DFT results

Crystal; Symmetry; System; Method; Remark; Result
amorphous 2:1:2 indium-gallium-zinc oxide; -; "O atom (neighbours Zn at 1.96 Å (which has 4 O), Ga at 2.04 Å (5 O), In at 2.11 Å (6 O), Zn at 2.24 Å (5 O); 3.94 Å from the defect) at an O vacancy holding two H (charge 0; as two H on metals; the missing O was bonded to 2 In and 1 Zn; nearest metals Zn at 2.0 Å, In at 2.1 Å, Zn at 2.9 Å, In at 3.1 Å and Zn at 3.4 Å)"; HSE06 ΔSCF on r2SCAN geometries; "not checked against measurements; a learned potential made the glass; includes a lasting rearrangement of the glass"; core-level O 1s binding-energy shift (relative to its element's mean in the defect-free film) -0.41 eV
bixbyite O3Y2; -; complex of nitrogen incorporated on the oxygen sublattice and nitrogen incorporated on the oxygen sublattice (N(O)–N(O)), charge +3, spin 1/2, about C1 symmetry, nucleus: O with 4 Y at 2.15 to 2.39 Å, 4.01 Å from the atom with the most spin; PBEsol on HSE06 geometries; -; "isotropic ¹⁷O hyperfine coupling a -0.42 MHz; axial ¹⁷O hyperfine coupling b (A∥ = a + 2b) -1.92 MHz; quadrupole coupling eQVzz/h of ¹⁷O -1.33 MHz; net spin on the atom (in its Voronoi cell) 0.015 electrons"
ordered AlSb0.75As0.25; P-43m, No. 215; platinum incorporated on the aluminum sublattice (Pt(Al)), an ordered alloy; r2SCAN+rVV10; this charge state isn't settled; "Bader charge of the Pt atom (defect charge +1) -0.61 e; Bader charge of the Pt atom (defect charge -1) -0.63 e"
a bilayer of WSSe (Se-W-S from the bottom) on WSSe (S-W-Se from the bottom) sliding from AbA BcB to AbA CaC stacking; -; under a vertical pressure of 8 GPa, sites lettered from the bottom, anions in capitals; DFT-LDA; not checked against measurements; "energy of a shear domain wall (Frenkel-Kontorova model) 2.055 eV/nm; energy of a tensile domain wall (Frenkel-Kontorova model) 3.225 eV/nm; width of a tensile domain wall (Frenkel-Kontorova model) 3.18 nm"
the reaction Ir(MeCp)(chd)* → Ir(chd)* + (MeCp)* on Ir(211); -; chd: 1,3-cyclohexadiene; rev-vdW-DF2; "this method missed its lab check; an adsorbate's ring lies on the surface, and has nearly left its metal"; activation barrier from the adsorbed reactant 0.85 eV
HfF4(100) with one added HfF4 unit; -; reaction Hf* + 4 F* + 3 CH3OH(g) → HfF(OCH3)3(g) + 3 HF(g) at the added Hf atom (originally bonded to 6 F), 1.52 nm² cell; r2SCAN+rVV10; this method missed its lab check on which materials etch; overall reaction energy per atom removed 3.43 eV
bare RuAl(110); -; ordered monolayer of the amine C6H7N (R-NH2 → RNH2*, R = phenyl), 3.19 molecules per nm², 2 per cell; BEEF-vdW on rev-vdW-DF2 geometries; "not checked against measurements; r2SCAN+rVV10's magnetism here may be an artefact; a ring has leant over, and binds through its carbons"; reaction energy per molecule (from the uncoated surface and the gas, negative if favourable) -0.70 eV
O vacancy with extra NH, near the a-SiO2/a-InGaZnO4 interface; -; 0.3 Å into the amorphous SiO2 from interface 1; TASK; "one site in one model; a metastable level in HSE06; the passivant doesn't stay bonded at the defect; includes a wider rearrangement of the stack; the same calculation in HSE06 missed its lab check"; transition level above valence band of amorphous InGaZnO4 (+2/+1) 0.32 eV